crystal, space group, case, method, remark, result, measured
barium metatantalate, Pmma, "(100) facet, a half layer of BaO termination above O, from the bulk band edges", r2SCAN meta-GGA, -, ionization potential 5.68 eV, -
Cd(NH3)2B6O10N2H6, Fdd2, "(010) facet, H termination above 2 H, N, H, H and N, from the bulk band edges", r2SCAN+rVV10, -, E_vac − E_CBM -1.12 eV, -
Zn3Mo2O9, P21/m, "Zn vacancy, site 2e at 0.1 0.25 0.76", r2SCAN with HSE06 band edges, -, free-to-bound emission linewidth at 300 K (electron capture in charge state -1) 0.54 eV, -
Ag3CuO2, R-3m, "(11-20) facet, a half layer of Ag termination above AgCuO2", r2SCAN meta-GGA, -, Δz of surface Ag (positive away from the slab center) -1.03 angstrom, -
cesium hexafluorohafnate, P-3m1, "(0001) facet, Cs termination above 3 F, from the bulk band edges", HSE06 hybrid DFT, -, E_vac − E_CBM -0.20 eV, -
molybdenite (molybdenum disulfide), P63/mmc, Mo vacancy next to N replacing S, HSE06 hybrid DFT, N_S–v_Mo can rearrange into a lower defect, "association energy (E_F at the VBM, energy released on pairing) 0.63 eV; association energy (neutral defects, energy released on pairing) 0.63 eV", -
Ca3Si8P14, P21/c, "N replacing P, site 4e at 0.42 0.68 0.72", HSE06 hybrid DFT, -, trap level E_t − E_v (0/2-) 1.50 eV; trap depth E_c − E_t (0/2-) 0.03 eV, -
magnesium oxide, Fm-3m, Li replacing Mg, PBE0, -, trap level E_t − E_v (+/0) 0.39 eV; trap level E_t − E_v (0/-) 0.74 eV, "MgO (Fm-3m): defect level above the valence band = 0.69 eV (single crystal, for Li, acceptor, Li on Mg site, thermal activation energy, thermally stimulated depolarisation)"
Cu8SiSe6, Pmn21, "Ni on Cu's site, site 4b at 0.19 0.0 0.21, in the growth that favours it most", r2SCAN with HSE06 band edges, "further charges may be stable; By its imaginary polar vibration the perfect crystal would distort at 0 K, and these numbers are for the undistorted form", defect formation energy with E_F halfway between the VBM and CBM 0.62 eV, -
BaAg6F12, R-3m, "(10-11) surface, ending in half a plane of BaF2 over F", r2SCAN meta-GGA, -, Δz of surface F (positive away from the slab center) -0.11 angstrom; Δz of surface Ba (positive away from the slab center) -0.43 angstrom, -
SrZn(CO3)2, R-3, "(01-12) facet, a half layer of O termination above C, O, a half layer of O and SrZn", r2SCAN meta-GGA, -, isotropic part of the surface stress tensor (positive for tension) -0.5 N/m, -
Ag2CdSiTe4, I-42m, "(101) facet, a half layer of Cd termination above Te, from the bulk band edges", HSE06 hybrid DFT, -, ionization potential 5.43 eV, -
SrCu2O2, I41/amd, "(101) facet, a half layer of Cu termination above SrO", r2SCAN meta-GGA, -, E_surf 1.04 J/m2, -
Ga2AlSb3, I-4m2, "Sb vacancy, site 2c at 0 0.5 0.25", r2SCAN+rVV10 with HSE06 band edges, further charges may be stable, emission linewidth at 300 K for hole capture by the -3 charge state 0.30 eV, -
spinel MgSc2Se4, Fd-3m, "Dy on Sc's site, in the growth that favours it most", r2SCAN with HSE06 band edges, -, defect formation energy with E_F halfway between the VBM and CBM 0.14 eV, -
α-alumina, R-3c, Cu at an interstitial site next to C replacing O, HSE06 hybrid DFT, C_O–Cu_i(+7) may not be converged; the host may rearrange around C_O–Cu_i(+7); a level of C_O–Cu_i may be missing, net spin moment at charge +7 0 μB, -
rutile tin dioxide, -, Sn vacancy next to Ta replacing Sn, PBE0, Ta_Sn–v_Sn can rearrange into a lower defect; v_Sn(-4) may not be converged; v_Sn can rearrange into a lower defect, "association energy (Ta_Sn[+] + V_Sn[4-] → (Ta_Sn-V_Sn)[3-], energy released on pairing) 3.01 eV", -
Hf2ON2, P1, "Fe replacing Hf, site 1a at 0.53 0.76 0.72", r2SCAN with HSE06 band edges, further charges may be stable, number of unpaired electrons (q = +1) 3; number of unpaired electrons (q = 0) 4; number of unpaired electrons (q = -1) 5; number of unpaired electrons (q = -2) 4, -
Ta2Ru, I4/mmm, -, r2SCAN meta-GGA, -, site-projected magnetic moment of Ru 0.23 μB, -
alpha-ZrSi, Pnma, dilute As solute, r2SCAN meta-GGA, it replaces Si; with a chemical potential of -1.24 eV for the replaced atom, solution energy E_sol (elemental solute reference) -1.08 eV, -
RuSe2, Pa-3, "(111) surface, ending in 3 Se over Se", r2SCAN meta-GGA, -, E_surf 1.49 J/m2, -
VWMo2, Fm-3m, "(100) facet, a half layer of Mo termination above VW", r2SCAN meta-GGA, -, work function 3.64 eV, -
rutile (titanium dioxide), -, H at an interstitial site next to a Ti vacancy, HSE06 hybrid DFT, sensitive to the host's soft mode, metastable trap level E_t − E_v (-/2-) 1.35 eV; metastable trap depth E_c − E_t (-/2-) 2.03 eV; metastable trap level E_t − E_v (2-/3-) 0.29 eV; metastable trap depth E_c − E_t (2-/3-) 3.09 eV, -
chalcopyrite cadmium tin arsenide, I-42d, Li replacing Cd, HSE06 hybrid DFT, -, trap level E_t − E_v (0/-) 0.02 eV; trap depth E_c − E_t (0/-) 0.26 eV, -